Computed values

Crystal	Space group	System	Method	Remark	Result	expt.
Fe5Pd7	C2/m	-	DFT-r2SCAN	-	mass density 10.13 g/cm³; formation energy ΔE_cp relative to the most competing phases 35 meV per atom; cohesive energy per atom 4.44 eV per atom; D(E_F) 0.63 per eV per atom	-
Fe3Ni4Al	I4/mmm	-	PBEsol with spin-orbit coupling, self-consistent	-	magnetic anisotropy constant K (PBEsol, self-consistent) -0.14 MJ/m³; self-consistent PBEsol magnetocrystalline anisotropy energy per magnetic atom -0.012 meV	-
RbLi2Sb	Pmmn	-	DFT-HSE06	-	computed electronic band gap 1.41 eV	-
Ca3MgO4	Cmmm	-	diffusion Monte Carlo on cohesion (with LDA's fixed nodes, against r²SCAN)	-	DMC correction to E_coh -0.17 eV per atom	-
Zr2V2C3	R-3m	-	DFT-r2SCAN	-	E_form -0.66 eV per atom	-
LaMn6Ge6	Cmmm	-	DFT-r2SCAN	-	highest magnetic moment on any atom 3.54 Bohr magnetons; μ_0M 0.00 T; magnitude of the spin polarisation P at the Fermi energy 0.00 %; energy by which FM order is favored over the best competing order -20 meV per magnetic atom	-
Ag2ZnGeTe4	I-4	-	DFT-HSE06	-	total magnetic moment per atom 0.00 μ_B/atom	-
Mn11Pd21	P4/mmm	-	DFT-r2SCAN	-	highest magnetic moment on any atom 4.26 Bohr magnetons; μ_0M 0.52 T; magnitude of the spin polarisation P at the Fermi energy 16 %; energy by which FM order is favored over the best competing order -91 meV per magnetic atom	ordered moment = 4 μB (for Mn, neutron diffraction)
(100)-oriented cubic Ti2C surface	-	-	DFT-r2SCAN	-	work function 3.80 eV	-
Na3Cu(CO3)(PO4)	P2_1/m	-	r²SCAN+U	-	mass density 3.21 g/cm³; formation energy ΔE_cp relative to the most competing phases -18 meV per atom	-
GdZnGaGe2	P3m1	-	DFT-PBEsol	-	shear modulus 23 GPa; E-modulus 62 GPa	-
LiV4O5F7	P1	-	r²SCAN+U	-	volume per atom 11.4 Å³/atom	-
(02-21)-oriented La2PtGe3 surface	P-3m1	-	DFT-r2SCAN	-	surface energy per unit area 0.97 J m⁻²	-
LiMgAlH6	P321	-	r²SCANh	-	volume per atom 8.8 Å³/atom	-
zinc-blende MgSe	-	-	r²SCAN, for one domain at 0 K	-	abs(d_33) 0.0 pC/N	-
tetragonal Rh2MnSb	-	-	DFT-r2SCAN	-	highest magnetic moment on any atom 3.97 Bohr magnetons; μ_0M 0.85 T; magnitude of the spin polarisation P at the Fermi energy 5 %; energy by which FM order is favored over the best competing order 16 meV per magnetic atom	-
Ga2PbTe	I-42d	-	r²SCAN+rVV10	-	shear modulus 22 GPa; E-modulus 56 GPa	-
SrPbTi2O6	Amm2	-	r²SCAN+U	-	total magnetic moment per atom 0.00 μ_B/atom	-
PbTi2O6	C2/m	-	DFT-HSE06	-	E_form -2.36 eV per atom	-
Ba6N3Br2F	P-3m1	-	DFT-r2SCAN	-	volume per atom 27.1 Å³/atom	-
SrMnP2O7	P2_1/c	-	PBEsol+DMFT at 600 K, paramagnetic	-	largest equal-time local moment along one axis in DMFT 4.88 Bohr magnetons; max. long-lived local moment m_z (DMFT, PM phase) 4.87 Bohr magnetons; E_g (DMFT, paramagnetic) 5.55 eV	-
NaCu2NbS4	Ama2	-	r²SCANh	-	computed minimum vertical gap between the valence and conduction bands 2.62 eV; mass density 3.21 g/cm³; formation energy ΔE_cp relative to the most competing phases 27 meV per atom	-
Mg5VO6	C2/m	-	r²SCAN+DMFT on the frontier bands at 600 K	-	instantaneous local magnetic moment along one axis from DMFT on the frontier bands 3 Bohr magnetons	-
C15 ZrMo2	Fd-3m	-	DFT-r2SCAN	-	bulk elastic modulus 196 GPa	bulk modulus = 200.4 GPa
CoPS	Pbca	-	DD-r²SCANH	-	computed electronic band gap 1.57 eV	CoPS (pyrite-type derivative, tetragonal): band gap = 0.4 eV (298 K)
Ca4SnS5	I4/mmm	(114) surface	r²SCAN+rVV10	-	surface energy per unit area 0.66 J m⁻²	-
V3Mo2Ru	Cmmm	-	the RPA on formation and cohesion (on r²SCAN's orbitals)	-	ΔE_f^RPA -0.24 eV per atom	-
Ni3In	P6_3/mmc	-	DFT-r2SCAN	-	shear modulus 65 GPa; E-modulus 173 GPa	-
ZrInSn	I4_1/amd	-	DFT-r2SCAN	-	total magnetic moment per atom 0.00 μ_B/atom	-
MnIr8	I4/mmm	-	DFT-r2SCAN	-	mass density 20.87 g/cm³; formation energy ΔE_cp relative to the most competing phases 26 meV per atom; cohesive energy per atom 6.79 eV per atom; D(E_F) 0.71 per eV per atom	-
(21-31)-oriented Ca2Al3Si surface	R-3m	-	DFT-r2SCAN	-	work function 3.17 eV	-
ZrSi2O6	C2/c	-	G0W0 with the Bethe-Salpeter equation (from r²SCAN)	estimated for the indirect exciton, with the direct one at 6.66 eV	computed optical gap E_opt from G_0W_0 plus the Bethe-Salpeter equation 6.54 eV	-